First-principles data

| crystal | space group | system | experiment | functional | remark | result |
|---|---|---|---|---|---|---|
| Ag (elemental silver) | - | (001) slab, 6.1 Å film | Ag (Fm-3m): mean surface energy = 1.1 J/m² (solid-vapour, at the melting point) | DFT (PBEsol) | - | E_surf 1.14 J m⁻² |
| orthorhombic intermetallic Ag2CuSn | Pmm2 | Au at the Cu position, 25% Au | - | DFT (PBEsol) | - | D(E) averaged from about 0.4 eV below to about 0.4 eV above EF 0.258 states/eV per atom |
| Sc4AlN5 | Immm | (010) surface, 4.4 Å film | - | PET-OMAD-S (machine-learned potential) | - | E_surf 1.18 J m⁻² |
| orthorhombic ordered Si0.5Ge0.5 | Iba2 | As at the Ge position, 1 in 16 | - | DFT (PBE) | - | cell parameter a 6.849 Å; unit-cell parameter b 6.852 Å; c 6.841 Å; average distance from the dopant site to its 4 nearest neighbors 2.498 Å; lattice volume change on a per-atom basis 0.210 % |
| rhombohedral ordered GaSe0.5S0.5 | R3m | Cd at the Ga position (next to 1 Ga and 3 S), 25% Cd | - | PBE+D3(BJ) | doubtful | M_tot per cell 0.265 Bohr magnetons; largest single-site spin moment (m_max) 0.085 Bohr magnetons |
| hexagonal WSiC2 | P63mc | neutral H interstitial, 32-atom cell | - | DFT-LDA | - | D(E) averaged from about 0.4 eV below to about 0.4 eV above EF 0.392 states/eV per atom |
| Nb3Sn (triniobium tin) | - | (111)-cut slab, about 7 Å thick, with Ga for the outermost Sn | - | DFT (PBE) | - | E_vac − EF 4.78 eV |
| β-silicon nitride | - | neutral vacant Si site, 42-atom cell | - | DFT (PBE) | - | mean radial displacement of the defect's first coordination shell (positive outward) 0.116 Å; greatest distance moved by any host atom 0.184 Å |
| Mo3Ru3Co | R3m | - | - | PET-OMat-S (machine-learned potential) | - | atomic volume 14.3 Å3/atom |
| zinc-blende ZnS | F-43m | As at the S position, 1 in 16 | - | SevenNet-0 (machine-learned potential) | - | substitution energy E_sub 1.99 eV |
| orthorhombic hafnium tungsten oxide (HfWO4) | Cmmm | (010) slab, 7.0 Å film | - | DFT (PBE) | - | E_surf 0.80 J m⁻² |
| cubic lithium zinc germanide (Li2ZnGe) | F-43m | In at the Zn position, 1 in 8 | - | r2SCAN meta-GGA | doubtful: it includes the strain energy of another functional's geometry | substitution energy E_sub 1.31 eV |
| orthorhombic barium strontium copper oxide (BaSrCuO3) | Pmmn | (100) slab, 7.4 Å film | - | DFT (PBE) | - | E_vac − EF 2.24 eV |
| D019 Ti3In(0001) slab | - | 4.7 Å film | - | revPBE | doubtful: it includes the strain energy of another functional's geometry | E_surf 1.59 J m⁻² |
| rhombohedral scandium gallium aluminum oxide (ScGa2AlO6) | R3 | Zn at the Ga position (site 2 of 2), 1 in 8 | - | PET-OMat-S (machine-learned potential) | - | substitution energy E_sub 2.16 eV |
| cubic ordered Mg0.25Cd0.75O | Pm-3m | - | - | PBE+D3(BJ) | doubtful: it includes the strain energy of another functional's geometry | enthalpy of mixing ΔH_mix from the Fm-3m end members MgO and CdO 94.41 meV per atom |